Computed values

formula  symmetry  theory  energy relative to the composition-weighted average of Hf$_{2}$Fe$_{2}$IrRhAl$_{2}$ and Hf$_{2}$Fe$_{2}$IrRhIn$_{2}$ in their P$\bar{4}$m2 forms [meV/atom]
orthorhombic Hf$_{4}$Fe$_{4}$Ir$_{2}$Rh$_{2}$AlIn$_{3}$  Fmm2  HSE12  2.525